Within SevenNet-0 (machine-learned potential), a neutral Co antisite on the Ni site in CoNi in P-3m1, trigonal (nickel-rich, 36 atoms/cell) is found to have a ΔE_f of -0.08 eV.

Within DFT (r2SCAN), a neutral vanadium antisite on the Sn site in V3Sn in P4/mmm, tetragonal (vanadium-rich, 32 atoms/cell) is found to have a ΔE_f of 0.30 eV.

A neutral Ag antisite on the Sn site (site 1 of 2) in AgSn4Sb5 in I4/mmm, tetragonal (50-atom simulation cell, with respect to the elemental phases) was studied in PET-OMat-S (machine-learned potential), where its ΔE_f equals 0.21 eV.

A neutral missing Zr atom (site 1 of 2) in Zr3Ti2N5 in I4/mmm, tetragonal (50-atom simulation cell, with respect to the elemental phases) was studied in r²SCAN+D3(BJ)-ATM (remark: doubtful: it includes the strain energy of another functional's geometry), where its ΔE_f equals 3.22 eV.

A neutral missing Si atom (site 2 of 3) in Sr2Mg5Si3 in P4mm, tetragonal (30-atom simulation cell, with respect to the elemental phases) was studied in DFT (r2SCAN), where its ΔE_f equals 1.51 eV.

Within hybrid DFT (HSE06), the neutral C interstitial in LaZnAl in C2/m, monoclinic (24-atom simulation cell, with respect to the elemental phases) (remark: doubtful: it includes the strain energy of another functional's geometry) is found to have a ΔE_f of 1.20 eV.

A neutral missing Se atom in a sheet of InSbSeTe2 (35-atom simulation cell, with respect to the elemental phases) was studied in PBEsol+D3 (remark: doubtful: it includes the strain energy of another functional's geometry), where its ΔE_f equals 2.43 eV.

Within DFT-PBEsol, a neutral missing Nb atom (next to 3 Al, 12 Fe and 1 Ta) in TaNb2Fe8Al in P3m1, trigonal (36-atom simulation cell, with respect to the elemental phases) is found to have a ΔE_f of 3.64 eV.

Within hybrid DFT (HSE06), a neutral missing Rh atom in BaRh2Zn2 in I4/mmm, tetragonal (25-atom simulation cell, with respect to the elemental phases) (remark: doubtful: it includes the strain energy of another functional's geometry) is found to have a ΔE_f of 0.56 eV.

Within hybrid DFT (HSE06), the neutral C interstitial in HfNiZn11 in P-1, triclinic (26-atom simulation cell, with respect to the elemental phases) (remark: doubtful: it includes the strain energy of another functional's geometry) is found to have a ΔE_f of 1.99 eV.

A neutral Ga-on-Ag antisite in AgZn2GaO4 in I-42m (32-atom cell, from the pure elements) was studied in r²SCAN+SOC (remark: doubtful: it includes the strain energy of another functional's geometry), where its ΔE_f equals -0.50 eV.

Within DFT (r2SCAN), a neutral missing O atom (2-fold site) in CsPO3 in Pnma, orthorhombic (40-atom simulation cell, with respect to the elemental phases) is found to have a ΔE_f of 4.18 eV.